Calculated properties

Crystal; Space group; Case; Theory; Remark; Result
CoH(PF3)4* on CoSi2(111) (Si-terminated) with 4.7 I per nm² pre-adsorbed; -; supercell area of 1.49 nm²; RPBE//rev-vdW-DF2; the same calculation in rev-vdW-DF2 missed its lab check on clean surfaces; "adsorption energy (negative if bound) 0.27 eV; change in adsorption energy from the clean surface (positive if weaker) 0.00 eV"
a-InGaZnO4; -; "O atom (bonded to 1 In, 1 Ga and 2 Zn; 3.46 Å from the defect) at an O vacancy with one H 4.2 Å away (charge -1; as H on metal; the missing O was bonded to 2 In, 1 Ga and 1 Zn; the metals nearest to the vacant site are In at 1.6 Å, In at 2.0 Å, Zn at 2.2 Å, Ga at 3.3 Å and Ga at 3.4 Å)"; r²SCAN; "such values missed their lab check; a learned potential made the glass; metals trap two of the electrons, and in HSE06 such forms are almost never as stable as charge +1"; "quadrupole coupling C_Q of ¹⁷O -3.91 MHz; field-gradient asymmetry η 0.71"
gaseous Rh(CH2CHCH2)Cl2(CO)2; -; -; ωB97X-D3(BJ); -; dipole moment 1.67 D
polar orthorhombic (Pca21) HfO2 with Sc on 12.5% of the cation sites and compensating vacancies on 3.12% of the O sites; -; (001) film at 0% biaxial strain, one quasi-random Hf28Sc4O62 cell, lowest unconstrained path found for polarization reversal in 32 formula units; r²SCAN; "not checked against measurements; the path passes a structure below both polar states"; switching barrier 18.6 meV per formula unit
perovskite BaTiO3 with 2 Nd for Ba and 2 Al for Ti in 8 formula units; -; one quasi-random cell, stress-free, space group Cm; DD-PBE0 on r2SCAN+rVV10 geometries; "not checked against measurements; 4f levels left out"; computed band gap 3.44 eV
SiC; P63mc; Cl on C's site at the Si core of the basal 90° Shockley partial, 4H polytype, Burgers vector 1/3⟨1-100⟩, line along ⟨11-20⟩, glide plane (0001), core structure: glide set, with the single-period reconstruction, one defect per 12.3 Å of line; HSE06 on r2SCAN geometries; "the same calculation in r2SCAN missed its lab check in Si; an electronic state is unsure"; "binding energy to the dislocation (positive if they attract, Fermi level at mid-gap, charge +1 at the core and +3 in the bulk) 1.70 eV; binding energy to the dislocation (positive if they attract, charge +3) 1.40 eV; binding energy to the dislocation (positive if they attract, charge +1) 2.63 eV"
amorphous multicomponent oxide with In, Ga and Zn cations in a mole ratio of 3:1:1; -; "O atom (bonded to 2 In, 1 Ga and 1 Zn; to 1 In, 1 Ga and 1 Zn without the defect; 2.91 Å from the defect) at an O vacancy (charge 0; the missing O was bonded to 2 In and 2 Zn; nearest metals In at 1.6 Å, In at 1.8 Å, Zn at 2.3 Å, Zn at 2.5 Å and Zn at 3.2 Å)"; r²SCAN; "such values missed their lab check; a learned potential made the glass; includes a lasting rearrangement of the glass"; "quadrupole coupling C_Q of ¹⁷O 4.12 MHz; field-gradient asymmetry η 0.24"
GaN; No. 186; interstitial Ni at the threading edge (a-type) dislocation, Burgers vector 1/3⟨11-20⟩, line along [0001], glide plane (1-100), core structure: 8 ring, one defect per 10.4 Å of line; r²SCAN; "this method missed its lab check in Si; the clean core has a lower form, which was corrected for; the core shifts or is rebuilt, so it depends on the defects' spacing; an electronic state is unsure"; "binding energy to the dislocation (positive if they attract, charge +1) 4.75 eV; binding energy to the dislocation (positive if they attract, charge 0) 5.03 eV"
V_O–2H complex near the interface of a-HfO2 on a-SiO2; -; d_int = 1.5 Å (in a-SiO2, from interface #1); r²SCAN; "one site in one model; not checked against measurements"; "binding energy (positive if bound) relative to 2 free H atoms (charge +2 before and after) 5.26 eV; binding energy (positive if bound) relative to 2 free H atoms (charge +1 before and after) 4.88 eV; binding energy (positive if bound) relative to 2 free H atoms (Fermi level at mid-gap of amorphous HfO2) 5.26 eV"
decomposition of *Ru(CH2CHCHCH2)(CO)3 to *Ru(CO)3 and *CH2CHCHCH2 on CO-modified Ru(0001) (CO coverage 7.5 nm⁻²); -; supercell area of 1.59 nm²; r2SCAN+rVV10//rev-vdW-DF2; "the same calculation in rev-vdW-DF2 missed its lab check on clean surfaces' barriers; the saddle has no imaginary mode on a rigid slab"; "activation barrier from the adsorbed reactant 1.37 eV; energy of the transition state relative to the gas-phase reactant -2.37 eV"
rutile GeO2; -; point defect Os_Ge, spin state with total moment 3 μB for defect charge +1 and 2 μB for defect charge 0; HSE; the spin is unsure; "transition level above valence band (+1/0) 1.69 eV; transition level below conduction band (+1/0) 2.08 eV"
Pb2ZrTiO6; No. 160; point defect Cr_Pb, Wyckoff 3a site, 9-fold coordinated by O, mean neighbour distance 2.77 Å; r2SCAN with HSE06 band edges; "a lower state may be missing; this method missed its lab check on levels"; "zero phonon line (hole capture at charge 0) 2.15 eV; relaxation energy (hole capture at charge 0) 1.28 eV; mean phonon energy (hole capture at charge 0) 39 meV; classical barrier to nonradiative capture (hole capture at charge 0) 0.15 eV; emission width at 300 K (hole capture at charge 0) 0.66 eV"
bare, unpassivated (001) surface of the monoclinic polymorph of HfO2; -; "surface O atom (bonded to 2 Hf, and to B of the adsorbate; level with the adsorbate-free surface's top heavy atom) beside intact adsorbed BF3, surface coverage 0.95 nm⁻²"; r2SCAN on r2SCAN+rVV10 geometries; "the surface is metastable, as it has a lower form; partly dissociated, with a bond stretched by over 18%; at best metastable, as a reacted form is lower; a bond of the surface opens"; "Bader charge of O (ground state) -1.47 e; Bader charge of O (with the core hole, counting its charge) -0.85 e"
Cu2O; No. 224; H_i-Na_Cu complex, charge +1, atom: O with 1 H at 0.98 Å, 3 Cu at 1.90 to 1.96 Å and 1 Na at 2.32 Å, 1.0 Å from the defect; r2SCAN ΔSCF; such values missed their lab check; "core-level O 1s binding-energy shift (relative to the perfect crystal) 2.36 eV; initial-state part of the O 1s shift (relative to the perfect crystal) 1.70 eV; final-state (screening) part of the O 1s shift (relative to the perfect crystal) 0.66 eV"
gas-phase silylation Ru(Me-amd)2(CO)2 + SiH2Cl2 → Ru(Me-amd)(SiHCl2)(CO)2 + HMe-amd; -; HMe-amd: N,N'-dimethylacetamidine, Me-amd: N,N'-dimethylacetamidinate; r2SCAN-D4//ωB97X-D3(BJ) (ωB97X-V for some structures); not checked against measurements; reaction enthalpy at 298 K -26.5 kJ/mol
adsorbed NO on Hf/N-terminated HfN(100); -; -; r2SCAN+rVV10//rev-vdW-DF2; the same calculation in rev-vdW-DF2 missed its lab check on binding energies; "harmonic free energy of adsorption at 10 Pa (200 °C) -2.08 eV; harmonic free energy of adsorption at 10 Pa (300 °C) -1.83 eV; harmonic free energy of adsorption at 10 Pa (400 °C) -1.57 eV"
monoclinic Ga2O3; -; Zr_Ga-Li_Ga complex, charge +1, spin 1, on the Ga site with 4 O at a mean 1.84 Å and the Ga site with 6 O at a mean 2.00 Å, about C1 symmetry, nucleus: Ga with 4 O at 1.81 to 1.89 Å, 3.54 Å from the atom with the most spin; DD-PBE0 on HSE06 geometries; the sign means little, as η is near 1; quadrupole coupling eQVzz/h of ⁶⁹Ga -23.7 MHz
β-Si3N4; -; Ge_Si-C_N complex, most stable geometry for each charge state; r²SCAN; "the supercell may bias an open shell's anisotropy; not checked against measurements"; "lowest principal value of the elastic dipole (positive if it expands the crystal) (charge 0) 7.4 eV; middle principal value of the elastic dipole (positive if it expands the crystal) (charge 0) 14.2 eV; highest principal value of the elastic dipole (positive if it expands the crystal) (charge 0) 15.6 eV"
Y on Hf's site near the interface of amorphous HfO2 on amorphous InGaZn4O7; -; 0.7 Å into the amorphous HfO2 from interface 1, at a site bonded to 5 O, Fermi level at the VBM of amorphous InGaZn4O7, against hcp Y and hcp Hf; r²SCAN; "one site in one model; not checked against measurements"; "formation energy (charge +1) 1.30 eV; formation energy (charge 0) 1.91 eV; formation energy (charge -1) 2.70 eV"
0.5 ML O(3-fold hollow)/Mo(110)-(2×1); -; "F atom (bonded to C, and to Mo of the surface; one of 3 alike) of intact adsorbed hexafluorobutadiene, surface coverage 0.89 nm⁻²"; RPBE ΔSCF on r2SCAN+rVV10 geometries; "not checked against measurements; a bond of the surface opens"; core-level F 1s binding-energy shift (relative to F bonded to C in gaseous C4F6, F-C 1.31 Å, after adding the adsorbate-free surface's work function) -3.82 eV
the reaction H2O* + O* → 2 OH* on Si-terminated Mo3Si(110) precovered with 11.8 O per nm²; -; 1.35 nm² cell; optB88-vdW//rev-vdW-DF2; "the same calculation in rev-vdW-DF2 missed its lab check on clean surfaces' barriers; the surface itself rearranges; an adsorbed state may be short-lived; the layer has a lower arrangement that the search missed; the layer rearranges into a higher form than its reference, and a lower one may exist; a lower minimum lies just before the saddle; the top lies below the separated reactants or products"; activation barrier from the separately adsorbed reactants -0.09 eV
2H-MoTe2; No. 194; point defect Co_i, chemical potentials referenced to the elemental phases; HSE; "a lower state may be missing; a hybrid suits this metal reservoir poorly; not checked against measurements"; "formation energy with Fermi level in mid gap 1.24 eV; most stable charge with Fermi level in mid gap 0.00 e; formation energy with Fermi level at valence band top (charge +1) 0.89 eV; formation energy with Fermi level at valence band top (charge 0) 1.24 eV; formation energy with Fermi level at valence band top (charge -1) 2.31 eV"
orthorhombic Sb2Se3; No. 62; point defect N_Se, Wyckoff position 4c, coordinated by 3 Sb at an average distance of 2.87 Å, most favourable growth conditions, Δμ_N = -1.03 eV and Δμ_Se = -0.48 eV relative to the elemental phases; r2SCAN+rVV10 with HSE06 band edges; not checked against measurements; "formation energy with Fermi level at valence band top (charge +4) 2.18 eV; formation energy with Fermi level at valence band top (charge +3) 2.39 eV; formation energy with Fermi level at valence band top (charge +2) 2.66 eV; formation energy with Fermi level at valence band top (charge +1) 2.62 eV; formation energy with Fermi level at valence band top (charge -1) 3.27 eV; formation energy with Fermi level in mid gap 2.56 eV"
otherwise H-terminated Si(110); -; band of the antisymmetric Si-H stretch of SiH3 bonded to Ge (one mode per cell) at the reacting site after the step Si2H6(g) → SiH3* + SiH3* (at two bonded surface atoms (bare Si and bare Ge)), 1.3 nm² surface cell; r2SCAN+rVV10; the product may have lower forms; "harmonic wavenumber 2209 cm-1; anharmonic wavenumber (Morse estimate) 2132 cm-1; harmonic wavenumber with D in place of H 1596 cm-1"